Calculations on I3 Sc1 (space group P6_3/m) (initialized in the P63 phase) with SCAN+rVV10 (remark: doubtful: it includes the strain energy of another functional's geometry) yield an energy relative to the P63/m structure of 0.01 meV/atom.